formula & space group & case & functional & remark & ΔE$_{sub}$ [eV] \\
\hline
thortveitite-type Mn2P2O7 & C2/m & Fe substituting for Mn, 1 in 8 & r²SCAN+rVV10 & not the ground state & 1.7 \\
Ta2GaC MAX phase & P63/mmc & Al substituting for Ta, 1 in 16 & MACE-MPA-0 (machine-learned potential) & - & 1.9 \\